At the PET-OMat-S (machine-learned potential) level, Nb3Rh in Cmcm shows a ΔH_f of -0.19 eV atom⁻¹.
According to DFT-PBEsol, Ca3Ag2In in P4/mmm has a ΔH_f of -0.36 eV atom⁻¹.
According to LAK, Mo2ZnN in P63/mmc (remark: doubtful: it includes the strain energy of another functional's geometry) has a ΔH_f of -0.12 eV atom⁻¹.
At the hybrid DFT (HSE06) level, ZnIn2SnAs4 in I-42m shows a computed band gap of 0.55 eV.